Crystal; Case; Method; Remark; Result
Si(100)-(2×1) surface made up of H–Si–Si–NH2 dimers with all NH2 groups on one side of the row; band of the Si-N stretch of NH2 bonded to Si (2 modes per cell) at the reacting site after the step N-H* + SiMe3(NMe2) → N-SiMe3* + HNMe2, 1.2 nm² cell; DFT (PBEsol); "not checked against measurements; the product may have lower forms; rough, from few k-points"; IR band intensity per simulation cell (sum over both field directions parallel to the surface) 44 km/mol
Q³ α-cristobalite SiO2(101) surface (4.9 SiOH nm⁻²); "band of the Si-O stretch of OH bonded to Si (mixed with the motion of the slab's own bonds; the highest in wavenumber of 3 such; one mode per cell) at the reacting site after the step O-H* + Si(nPr)(OMe)3 → O-Si(OMe)3* + C3H8, 1.6 nm² cell"; DFT (PBEsol); "not checked against measurements; the product may have lower forms"; infrared band strength per cell for out-of-plane polarisation 13 km/mol